TASK gives Ga_Si near the interface of the Si3N4-capped polar faces of Al0.25Ga0.75N (3.7 Å into the amorphous Si3N4 from interface 2, the N face, (000-1), of Al0.25Ga0.75N against Si3N4, at a site bonded to 4 N) (remark: one site in one model; shallow levels aren't counted) a lowest-energy charge state over the entire Al0.25Ga0.75N bandgap of -1 e. HSE predicts that a dangling bond on a Ga atom bonded to three N, with Cl added, near the interface of SiO2 on the polar orientations of Al0.25Ga0.75N (0.6 Å into Al0.25Ga0.75N from its metal-face (0001) plane, which forms interface 1 with SiO2) (remark: one site in one model; shallow levels aren't counted; a lower structure may be missing; the passivant doesn't stay bonded at the defect; the defect moves or rebonds away from this site) has a lowest-energy charge state over the entire Al0.25Ga0.75N bandgap of 0.00 e. HISS predicts that an O vacancy with added F near the Al2O3/Al0.25Ga0.75N(0001) interface (1.1 Å inside the a-Al2O3 layer, measured from interface 2 with the N-face (000-1) of Al0.25Ga0.75N) (remark: one site in one model; shallow levels aren't counted) has a lowest-energy charge state over the entire Al0.25Ga0.75N bandgap of 1 e.